{"compound": "molybdenum mononitride", "space_group": "Pnma", "system": "V_Mo–C complex, C coordination: 1 N, host N off-site", "method": "DFT (r2SCAN)", "QTAIM atomic charge q(C) [e]": -0.30, "carbon atomic volume V from Bader partitioning [Å³]": 7.6}
{"compound": "layered hexagonal (held flat) GaN with Be on 4.17% of the cation sites and Sn on 4.17% of the cation sites", "system": "stress-free, one quasi-random Ga44Be2Sn2N48 cell", "method": "DFT (PBEsol)", "remark": "not checked against measurements", "total energy difference with respect to the wurtzite phase [meV per formula unit]": 444.9}
{"compound": "initially bare 4H-SiC(11-20), after adsorbing 3.7 I per nm²", "system": "reaction HI(g) → I(surface) + 1/2 H2(g), 1.07 nm² cell", "method": "r²SCAN+rVV10", "remark": "this method missed its lab check on metals", "mean reaction energy between zero coverage and this coverage [eV]": -1.52}
{"compound": "yttrium monosilicide", "space_group": "Cmcm", "system": "off-center Cl on the Y site", "method": "DFT (PBEsol)", "remark": "not checked against measurements", "relative formation energy of Cl (most stable site = 0) under extreme Y-rich conditions, at which a native defect forms at no energy cost [eV]": 6.07, "ΔE_f relative to the most stable Cl site (midpoint chemical potentials) [eV]": 2.48}
{"compound": "SiMe2(NMe2)2 adsorbed on bare β-Si3N4(0001)", "system": "adsorbed without dissociation, 0.67/nm²", "method": "ωB97M-V//r²SCAN+rVV10", "remark": "not checked against measurements; the surface is metastable, as it has a lower form; at best metastable, as a reacted form is lower in r2SCAN+rVV10", "E_ads (negative for stable adsorption) [eV]": -3.79}
{"compound": "TaCl5 adsorbed on aminated monoclinic HfO2(001), with 3.8 bridging NH2 and 3.8 bridging OH per nm²", "system": "coverage 0.95 per nm², intact", "method": "ωB97M-V//r²SCAN+rVV10", "remark": "not checked against measurements; partly dissociated, with a bond stretched by over 18%; the surface is metastable, as it has a lower form", "E_ads (negative for stable adsorption) [eV]": -2.25}
{"compound": "Si–O bond cleavage in Si(OH)3-OH via acid hydrolysis with H3O⁺ in water", "system": "explicit solvation by 6 further H2O, 1 mol dm⁻³ etchant, by an associative mechanism", "method": "LC-ωPBE-D3(BJ)/SMD//B3LYP-D4", "remark": "this method missed its lab check; probably too high, as the hydronium must stay beside the bond", "free energy of the pre-reaction complex with respect to the isolated reactants at 25 °C [kJ mol⁻¹]": 18.7, "ΔG of the first intermediate (adduct) vs. separated reactants at 25 °C [kJ mol⁻¹]": 63.4, "Gibbs energy ΔG of the 2nd intermediate (addition complex) relative to the infinitely separated reactants at 25 °C [kJ mol⁻¹]": 63.0, "Gibbs free energy of TS3 (Si-O bond cleavage) relative to the separated reactants at 25 °C [kJ mol⁻¹]": 67.3, "ΔG of the product complex vs. separated reactants (25 °C) [kJ mol⁻¹]": 21.5}
{"compound": "zinc-blende ZnS", "system": "silicon at the sulfur position (Si_S)", "method": "hybrid DFT (HSE06)", "remark": "a further charge may be stable", "highest thermodynamically stable charge state [e]": 4, "minimum stable charge state [e]": -2}
{"compound": "ferroelectric Pca2_1 Hf0.5Zr0.5O2(001) film sandwiched between Mo(110) electrodes under short-circuit conditions", "system": "8 cation planes thick, ordered alloy, bcc Mo strained to fit the film, abrupt single-domain model, polarization counted from cubic fluorite, with V in place of all the outermost cations and 1/2 O added for each outermost cation at its top interface, at the bottom electrode", "method": "r²SCAN+rVV10", "remark": "this method missed its lab check; sensitive to spin; includes any change in the interface's bonding", "switching-induced shift of the electron injection barrier (P away from minus toward the electrode) [eV]": 0.22, "effective screening length λ [Å]": 0.018}
{"compound": "bare Cu(111)", "system": "N atom (in NH2; bonded to 2 H, and to 2 Cu of the surface; one of 2 alike) of the adsorbed product of the step N2H4 → NH2* + NH2* (N2H4 dissociates at its N-N bond), coverage 1.14 per nm²", "method": "PBEsol ΔSCF on r²SCAN+rVV10 geometries", "remark": "the product may have lower forms", "N 1s binding energy (referenced to the Fermi level, calibrated to one measured line) [eV]": 397.69}
{"compound": "monoclinic zirconia", "system": "chlorine–fluorine complex (Cl_O–F_O), charge -1, spin 1/2, on the O site with 3 Zr at a mean 2.09 Å and the O site with 3 Zr at a mean 2.09 Å, about C1 symmetry, nucleus: Zr with 7 O at 2.06 to 2.26 Å, 3.19 Å from the atom with the most spin", "method": "r²SCAN on HSE06 geometries", "remark": "this charge is never the stable one", "site spin magnetisation (Voronoi-cell integration) [electrons]": 0.137}
{"compound": "amorphous In-Ga-Zn oxide (In:Ga:Zn = 1:4:1)", "system": "O atom (bonded to 2 In and 2 Ga; 3.48 Å from the defect) at interstitial H (charge -1; as a hydroxyl; nearest metals Ga at 2.3 Å, Ga at 2.5 Å, Ga at 2.5 Å, Ga at 2.9 Å and In at 3.3 Å)", "method": "LAK on r²SCAN geometries", "remark": "such values missed their lab check; a learned potential made the glass; metals trap two of the electrons, and in HSE06 such forms are almost never as stable as charge +1; includes a lasting rearrangement of the glass", "nuclear quadrupole coupling constant C_Q of ¹⁷O [MHz]": 4.20}
{"compound": "α-cristobalite SiO2(101) with a single-silanol density of 4.9 nm⁻²", "system": "band of the antisymmetric C-H stretch of CH3 bonded to two Al (the higher in wavenumber of 2 such; one mode per cell) at the reacting site after the step O-SiMe3* + Al2Me6 → O-Al2Me5* + SiMe4 (earlier: SiMe3(NMe2) binds at O-H and loses NMe2 as HNMe2), 1.6 nm² supercell", "method": "DFT (PBEsol)", "remark": "not checked against measurements; the product may have lower forms", "IR intensity per cell with the field normal to the surface [km/mol]": 0.0}
{"compound": "the reactant complex of the gas-phase ligand exchange AlHF2 + BH3 → AlH2F + BH2F", "system": "singlet", "method": "PBE0-D3(BJ)//ωB97X-D3(BJ)", "remark": "not checked against measurements", "H − H(separated reactants) at 298 K [kJ mol⁻¹]": -163.5}
{"compound": "amorphous In-Ga oxide (In:Ga = 1:5)", "system": "Ga atom (with a share of the trapped electrons; neighbours O at 1.82, 1.86 and 1.91 Å; nearest metal Ga at 2.43 Å; 1.27 Å from the defect) at an O vacancy (charge 0; the missing O was bonded to 1 In and 2 Ga; nearest metals Ga at 1.3 Å, Ga at 1.8 Å, In at 2.4 Å, Ga at 3.3 Å and Ga at 3.6 Å)", "method": "DFT (r2SCAN)", "remark": "such values missed their lab check; a learned potential made the glass", "C_Q(⁷¹Ga) [MHz]": -22.2, "η_Q": 0.27}
{"compound": "P in-diffusion at Al/Sc-terminated Al3Sc(111)", "system": "P areal density 1.1 nm⁻², initial state: most stable surface site, final state: most stable subsurface site no deeper than 2.15 Å", "method": "rev-vdW-DF2 + harmonic transition-state theory", "remark": "not checked against measurements; the saddle leads to a state with a displaced host atom", "common logarithm of the first-order rate constant (s⁻¹) at 200 °C": -4.1, "common logarithm of the first-order rate constant (s⁻¹) at 300 °C": -1.2, "common logarithm of the first-order rate constant (s⁻¹) at 400 °C": 0.9}